First-principles data

r²SCAN+rVV10 predicts that the band of the C-H stretch of CH bonded to two C (5 modes per cell) at the reacting site after the step O-H* + SiPh(OMe)3 → O-SiPh(OMe)2* + MeOH on low-cristobalite SiO2(101) (single-silanol coverage: 4.9 nm⁻²) (1.6 nm² surface cell) (remark: such values missed their lab check in r2SCAN+rVV10; the product may have lower forms) has a harmonic frequency ω of the band's lowest-frequency mode of 3128 1/cm, a highest harmonic frequency in the band of 3179 1/cm, a harmonic wavenumber ν̃ probed by a surface-normal electric field of 3171 1/cm and a harmonic wavenumber for an electric field parallel to the surface of 3151 1/cm. optB88-vdW//rev-vdW-DF2 predicts that SiCl4 on Si-terminated tetragonal MoSi2(112) in the presence of preadsorbed oxygen (12.1 × 10¹⁴ atoms/cm²) (supercell area of 1.24 nm²) (remark: the same calculation in rev-vdW-DF2 missed its lab check on clean surfaces; the surface itself rearranges; the layer has a lower arrangement that the search missed; may include a further rebuilding of the surface) has an E_ads (negative if bound) of -0.68 eV and an E_ads − E_ads(clean surface), positive if weaker of -0.17 eV. PBE0-D3(BJ)//ωB97X-D3(BJ) predicts that the gas-phase ion-pair formation e⁻ + SiMe2(NCO) → SiMe(NCO)⁺ + CH3⁻ + e⁻ (remark: not checked against measurements) has a thermochemical threshold at 0 K of 10.77 eV. r²SCAN+rVV10 gives an unsupported (211) nanosheet comprising 5 cationic layers of antipolar Pbca-Hf0.5Zr0.5O2 (hkl relative to a 10.0 Å × 5.2 Å × 5.1 Å cell, alternating Hf and Zr cation planes, each surface covered with 8 H2O per 90 Å² cell) (remark: not checked against measurements; some molecules are loosely bound and turn easily; sensitive to the arrangement of H) an average bond length d_avg of O coordinated to 3 metal atoms at the surface with lower E_vac of 2.13 angstrom, a mean Bader (AIM) charge per O atom bonded to 3 cations at the face whose vacuum level lies lower of -1.32 e, an average bond length d_avg of O coordinated to 4 metal atoms at the surface with lower E_vac of 2.17 angstrom, a mean Bader (AIM) charge per O atom bonded to 4 cations at the face whose vacuum level lies lower of -1.34 e, a ⟨d(OH–cation)⟩ for OH bound to 1 cation (lower-vacuum-level surface) of 2.15 angstrom and an avg. Bader charge of 1-fold cation-coordinated OH on the slab face with lower E_vac of -0.71 e.